Simulation summary

r2SCAN with HSE06 band edges gives a nitrogen substitutional on oxygen (NO) in triclinic BaAl2(P2O7)2 (space group P-1) (Wyckoff 2i, x = 0.32, y = 0.37, z = 0.24, growth conditions giving the defect its lowest formation energy) a ΔEf(q = +3) with the Fermi energy at the VBM of 1.29 eV, a ΔEf(q = +2) with the Fermi energy at the VBM of 1.20 eV, a ΔEf(q = +1) with the Fermi energy at the VBM of 1.71 eV, a ΔEf(q = 0) with the Fermi energy at the VBM of 2.60 eV and a ΔEf(q = -1) with the Fermi energy at the VBM of 5.83 eV.
r2SCAN+rVV10 with HSE06 band edges predicts that a vacancy on the aluminum sublattice (VAl) in monoclinic Ba2CaAl2As4 (space group C2/m) (Δμ at the growth limit of lowest defect ΔHf) (remark: further charges may be stable) has a ΔEf(q = +3) with the Fermi energy at the VBM of 1.73 eV, a ΔEf(q = 0) with the Fermi energy at the VBM of 1.35 eV, a ΔEf(q = -1) with the Fermi energy at the VBM of 1.39 eV, a ΔEf(q = -2) with the Fermi energy at the VBM of 2.21 eV and a ΔEf(q = -3) with the Fermi energy at the VBM of 3.14 eV.